With PET-OMat-S (machine-learned potential), we obtain for TaAg2 in Cmcm a K0 of 132 GPa.

With r2SCAN, we obtain for MnTl12 in Im-3 a K0 of 32 GPa.

With HSE12s, we obtain for LaPtGe3 in I4mm a K0 of 108 GPa.

Calculations on Pt4Al3Ge in Pm with r2SCAN yield a K0 of 156 GPa.